Within DFT-PBEsol, the (001) face of HfSnO₄ (P2₁/c, #14) (5.3 Å film) is found to have an ionization potential of 6.90 eV.
Within DFT-PBEsol, the (10-10) face of TaNb₂C₃ (P-3m1, #164) (10.9 Å film) is found to have a workfunction of 4.11 eV.
CdZnGeO4 (Pmma) was studied in MACE-MPA-0+D3(BJ) (machine-learned potential), where its volume equals 12.0 A^3/atom.
The (110) face of PtPdNi₂ (Pmmm, #47) (4.3 Å film) was studied in MACE-MPA-0 (machine-learned potential), where its surface energy equals 1.58 J m-2.
In substituting for Sn in SnWTe₄ (P-6m2, #187) (1 in 4) was studied in rev-vdW-DF2, where its DOS within ~0.4 eV of E_F equals 0.396 states/eV per atom.
Within r2SCAN+rVV10, the (001) surface of WGe2 (I4/mmm) (12.3 Å film) is found to have a workfunction of 4.66 eV.
Li₂TaNbO₆ (R-3, #148) was studied in DFT-PBEsol (remark: doubtful), where its lowest zone-centre optic mode frequency (negative when imaginary) equals -81.14 cm^-1.
Within DFT-PBE, Y substituting for Hf in HfPd2 (I4/mmm) (under +2.4% of biaxial strain in the (001) plane, 20% Y) is found to have a cell parameter a of 3.510 Å, a length of lattice vector c of 8.716 Å, a ⟨d_NN⟩ (dopant site, 10-fold coordination) of 2.964 Å and a relative change in volume per atom of 1.639 %.
Within SCAN, La4ScAlLu2O12 (Cm) (remark: doubtful: it includes the strain energy of another functional's geometry) is found to have a formation enthalpy of -3.74 eV/atom.
Ag substituting for Mg in MgTe (I4/mmm) (under +1.5% of biaxial strain in the (001) plane, 1 in 16) was studied in DFT-PBEsol, where its cell parameter a equals 4.239 Å, its length of lattice vector c equals 5.849 Å, its ⟨d_NN⟩ (dopant site, 6-fold coordination) equals 2.980 Å and its relative change in volume per atom equals -0.228 %.
Within HSE06@PBE, ordered W₀.₅Mo₀.₅O₃ (Pm, #6) is found to have a calculated widest DOS gap near the Fermi level E_F of 2.958 eV and a calculated E_LUMO − E_HOMO of 2.958 eV.
Sn₂GeSi₂₁ (Cm, #8) was studied in SCAN (remark: doubtful: it includes the strain energy of another functional's geometry), where its formation enthalpy equals 0.08 eV/atom.
Within DFT-PBEsol, a neutral H interstitial in Ta2Si (I4/mcm) (24-atom cell) is found to have a DOS within ~0.4 eV of E_F of 0.561 states/eV per atom.
The (100) face of HfO₂ (P4₂/nmc, #137) (7.1 Å film) was studied in DFT-PBEsol, where its surface energy equals 1.15 J m-2.
Within DFT-PBE, neutral antisite Tl on the Cr sublattice in Cr₂Tl (I4/mmm, #139) (27-atom cell, Tl-rich) (remark: doubtful: it includes the strain energy of another functional's geometry) is found to have a formation energy of 4.57 eV.
A neutral H interstitial in calcite-type GaBO₃ (40-atom cell, from the pure elements) was studied in PET-OMat-S (machine-learned potential), where its formation energy equals 1.19 eV.